When a surface O atom (bonded to H and Si, and to In of the adsorbate; donating an H bond to O; 0.1 Å below the adsorbate-free surface's top heavy atom) beside intact adsorbed InCl3 on (101) face of alpha-cristobalite SiO₂ carrying 4.9 hydroxyls per square nanometre as single silanols (surface concentration Γ = 0.61 nm⁻²) is calculated with HSE06 ΔSCF on r2SCAN+rVV10 geometries (remark: its lab check passed, but had no case like this), the core-level O 1s binding energy (from the vacuum level of the adsorbate-free surface, calibrated to one measured line) is 539.44 eV and the core-level O 1s binding-energy shift (relative to the substrate's own line) is 1.49 eV.